Within r2SCAN, TaNb3Mo3Al (space group R3) (+0.75% biaxial strain in the (11-20) plane) is found to have a cell parameter along the c axis of 8.938 angstrom, a ρ_calc of 9.492 g/cm3, an average distance from each atom to its closest neighbor of 2.631 angstrom, a shortest Mo–neighbor distance in the first coordination shell of 2.553 angstrom, a first-shell Mo bond distance (max.) of 3.185 angstrom and a relative change in the (11-20) interplanar spacing of -0.664 %.